Simulation summary

fergusonite ErNbO4 | DFT-r2SCAN | zz component of the Nb electric-field-gradient tensor in its principal axis system: -9.78 ×10²¹ V/m² | η of the EFG at Nb: 0.57 | absolute value of the nuclear quadrupole coupling constant of niobium: 75.7 MHz | highest pure quadrupole resonance frequency of niobium: 12.3 MHz
NaNpTe2O8 (space group P-1) | DFT-r2SCAN | zz component of the Te electric-field-gradient tensor in its principal axis system: -49.9 ×10²¹ V/m² | η of the EFG at Te: 0.49
C18H10Ca2CuO14 (space group P-1, #2) | r²SCAN+rVV10 | zz component of the Ca electric-field-gradient tensor in its principal axis system: 1.43 ×10²¹ V/m² | η of the EFG at Ca: 0.21 | absolute value of the nuclear quadrupole coupling constant of calcium: 1.41 MHz | highest pure quadrupole resonance frequency of calcium: 0.302 MHz | zz component of the Cu electric-field-gradient tensor in its principal axis system: -7.98 ×10²¹ V/m² | η of the EFG at Cu: 0.14
zirconium vanadium phosphide ZrVP (space group P4/nmm, #129) | DFT-r2SCAN | zz component of the Zr electric-field-gradient tensor in its principal axis system: -4.33 ×10²¹ V/m² | η of the EFG at Zr: 0.00 | absolute value of the nuclear quadrupole coupling constant of zirconium: 18.4 MHz | highest pure quadrupole resonance frequency of zirconium: 5.53 MHz | zz component of the V electric-field-gradient tensor in its principal axis system: 1.89 ×10²¹ V/m² | η of the EFG at V: 0.00
magnesium palladium silicide MgPd5Si2 (space group Immm, #71) | DFT-r2SCAN | zz component of the Mg electric-field-gradient tensor in its principal axis system: 1.27 ×10²¹ V/m² | η of the EFG at Mg: 0.44 | absolute value of the nuclear quadrupole coupling constant of magnesium: 6.13 MHz | highest pure quadrupole resonance frequency of magnesium: 1.78 MHz | zz component of the Si electric-field-gradient tensor in its principal axis system: 3.85 ×10²¹ V/m² | η of the EFG at Si: 0.19
SeI3 (space group C2/m, #12) | r²SCAN+rVV10 | zz component of the Se electric-field-gradient tensor in its principal axis system: -26.9 ×10²¹ V/m² | η of the EFG at Se: 0.98
barium strontium platinum antimonide Ba2SrPt4Sb3 (space group P-4m2, #115) | r²SCAN+rVV10 | zz component of the Ba electric-field-gradient tensor in its principal axis system: -5.55 ×10²¹ V/m² | η of the EFG at Ba: 0.76 | absolute value of the nuclear quadrupole coupling constant of barium: 31.7 MHz | highest pure quadrupole resonance frequency of barium: 17.3 MHz | zz component of the Sr electric-field-gradient tensor in its principal axis system: 9.37 ×10²¹ V/m² | η of the EFG at Sr: 0.00
scandium aluminum tin nitride Sc4AlSnN2 (space group P-6m2, #187) | DFT-r2SCAN | zz component of the N electric-field-gradient tensor in its principal axis system: 0.32 ×10²¹ V/m² | η of the EFG at N: 0.00 | absolute value of the nuclear quadrupole coupling constant of nitrogen: 0.160 MHz | highest pure quadrupole resonance frequency of nitrogen: 0.120 MHz
C4H4N4O (space group P21/c, #14) | r²SCAN+rVV10 | zz component of the O electric-field-gradient tensor in its principal axis system: -22.0 ×10²¹ V/m² | η of the EFG at O: 0.42 | absolute value of the nuclear quadrupole coupling constant of oxygen: 13.6 MHz | highest pure quadrupole resonance frequency of oxygen: 3.96 MHz
Pa2O4F (space group R-3m, #166) | DFT-r2SCAN | zz component of the F electric-field-gradient tensor in its principal axis system: 6.87 ×10²¹ V/m² | η of the EFG at F: 0.10
Ca6CuAg5 (space group Cmmm) | DFT-r2SCAN | zz component of the Cu electric-field-gradient tensor in its principal axis system: 0.24 ×10²¹ V/m² | η of the EFG at Cu: 0.05 | absolute value of the nuclear quadrupole coupling constant of copper: 1.25 MHz | highest pure quadrupole resonance frequency of copper: 0.626 MHz
BaLaCu2Ge2 (space group P-3m1) | DFT-r2SCAN | zz component of the Ba electric-field-gradient tensor in its principal axis system: -12.6 ×10²¹ V/m² | η of the EFG at Ba: 0.00 | absolute value of the nuclear quadrupole coupling constant of barium: 71.8 MHz | highest pure quadrupole resonance frequency of barium: 35.9 MHz | zz component of the La electric-field-gradient tensor in its principal axis system: -2.09 ×10²¹ V/m² | η of the EFG at La: 0.00
Ta2Cr3Cu intermetallic (space group P63/mmc, #194) | DFT-r2SCAN | zz component of the Ta electric-field-gradient tensor in its principal axis system: -3.80 ×10²¹ V/m² | η of the EFG at Ta: 0.05 | absolute value of the nuclear quadrupole coupling constant of tantalum: 292 MHz | highest pure quadrupole resonance frequency of tantalum: 62.5 MHz | zz component of the Cr electric-field-gradient tensor in its principal axis system: -1.98 ×10²¹ V/m² | η of the EFG at Cr: 0.50
CaRh6SiP3 (space group P-6m2, #187) | DFT-r2SCAN | zz component of the P electric-field-gradient tensor in its principal axis system: -2.14 ×10²¹ V/m² | η of the EFG at P: 0.90
MgPuI6 (space group P-31m) | r²SCAN+rVV10 | zz component of the Mg electric-field-gradient tensor in its principal axis system: -0.33 ×10²¹ V/m² | η of the EFG at Mg: 0.00 | absolute value of the nuclear quadrupole coupling constant of magnesium: 1.61 MHz | highest pure quadrupole resonance frequency of magnesium: 0.484 MHz | zz component of the I electric-field-gradient tensor in its principal axis system: -21.9 ×10²¹ V/m² | η of the EFG at I: 0.83
CaAg(CO3)2 (space group C2/c, #15) | DFT-r2SCAN | zz component of the Ag electric-field-gradient tensor in its principal axis system: 8.48 ×10²¹ V/m² | η of the EFG at Ag: 0.13 | zz component of the Ca electric-field-gradient tensor in its principal axis system: -1.93 ×10²¹ V/m² | η of the EFG at Ca: 0.32 | absolute value of the nuclear quadrupole coupling constant of calcium: 1.90 MHz | highest pure quadrupole resonance frequency of calcium: 0.403 MHz